First-principles data

Task: estimate the r2SCAN result for Th₃N₄ (R3̄m).
Answer: a-axis length 3.874 Å and cell length c 27.46 Å
Experimentally, it has a = 3.871, c = 27.385 Å (Al4C3 type, 298 K, X-ray powder diffraction).

Q: What does r2SCAN give for Fe₂PtPdSiGe (P4mm)?
A: The a-axis length is 3.589 Å, the cell length c is 6.328 Å, the crystallographic density D_x is 10.47 g/cc, the mean NN distance is 2.412 Å and the mean nearest-neighbour (NN) distance of germanium for a coordination number of 9 is 2.534 Å.

Task: estimate the r2SCAN result for BaCoGa₄ (Pmma).
Answer: a-axis length 7.728 Å, b 4.020 Å and cell length c 7.764 Å

Q: What does rVV10 give for GeNO₂ (Pm)?
A: The a-axis length is 4.976 Å, the b is 3.018 Å and the cell length c is 8.056 Å.

Q: What does r2SCAN give for In₃Ga₂As₂Sb₃ (C2)?
A: The a-axis length is 6.192 Å, the b is 31.25 Å and the cell length c is 4.376 Å.

Task: estimate the r2SCAN result for Ga substituting for W in WRh3 (P63/mmc) (16.7% Ga).
Answer: a-axis length 5.451 Å, cell length c 4.352 Å, average nearest-neighbor distance at the 12-coordinate dopant site 2.724 Å and lattice volume change on a per-atom basis -0.282 %

Q: What does PBEsol give for a film with its surfaces parallel to the (110) planes of ScAuAg (about 7 Å thick)?
A: The a-axis length is 4.958 Å, the b is 8.729 Å, the mean NN distance is 2.822 Å and the geometric thickness (center to center of the outermost atoms) is 5.087 Å.

Task: estimate the r2SCAN result for Sn substituting for Sb (next to 1 Ga and 3 In) in In₂Ga₆As₅Sb₃ (P3m1) (1 in 9).
Answer: a-axis length 4.171 Å, cell length c 28.04 Å, average nearest-neighbor distance at the 4-coordinate dopant site 2.687 Å and lattice volume change on a per-atom basis -0.281 %

Q: What does r2SCAN give for As substituting for Ge (5-fold site) in Y₂CoNi₄Ge₃ (P4̄m2) (1 in 9)?
A: The a-axis length is 3.994 Å, the cell length c is 9.690 Å, the average nearest-neighbor distance at the 5-coordinate dopant site is 2.362 Å and the lattice volume change on a per-atom basis is -0.144 %.

Task: estimate the PBEsol result for As substituting for O in rhombohedral BiFeO₃ (1 in 18).
Answer: a-axis length 5.597 Å, cell length c 14.13 Å, average nearest-neighbor distance at the 4-coordinate dopant site 2.616 Å and lattice volume change on a per-atom basis 5.098 %

Q: What does r2SCAN+D3(BJ) give for Nb substituting for Hf (site 1 of 3) in Hf₃Ti₂Se₉Te (P3m1) (1 in 9)?
A: The a-axis length is 3.676 Å, the cell length c is 30.99 Å, the average nearest-neighbor distance at the 6-coordinate dopant site is 2.623 Å and the lattice volume change on a per-atom basis is -1.222 %.

Q: What does r2SCAN give for GaAl₂B₂N₅ (Imm2)?
A: The a-axis length is 2.875 Å, the b is 14.26 Å and the cell length c is 4.206 Å.